Formula; Symmetry; System; Functional; Remark; Result
Hf2CuSi2PSe; P4/nmm; -; r²SCAN+rVV10; -; net magnetic moment 0.00 μB/atom
Ti15VSi8; P-3m1; -; r2SCAN; -; volume 14.8 Å³/atom
CaIr2As2; P3221; -; HSE06; -; "calculated least direct gap 0.67 eV; calculated band gap with spin-orbit coupling 0.53 eV"
Sr2AlCrO5; Ima2; (100) surface plane; r2SCAN; perhaps lowered by a distortion; surface energy 1.34 J/m2
InP; Pa-3; -; a learned potential, on slabs that it relaxed and DFT didn't; -; "mean surface energy of the equilibrium shape, from slabs that a learned potential relaxed and DFT didn't 0.84 J/m²; share of the equilibrium shape on its main form of face, from slabs that a learned potential relaxed and DFT didn't 44 %; flatness of the equilibrium shape, from slabs that a learned potential relaxed and DFT didn't 1; elongation of the equilibrium shape, from slabs that a learned potential relaxed and DFT didn't 1; sphericity of the equilibrium shape, from slabs that a learned potential relaxed and DFT didn't 0.98"
TlPO3; P21/c; -; HSE06; -; volume 18.2 Å³/atom
BeWN2; R3m; (10-11) surface plane; r2SCAN; may be polar; surface energy 2.54 J/m2
Ti9Ta3Pd2Au14C8; P-3m1; -; r2SCAN; -; volume 14.5 Å³/atom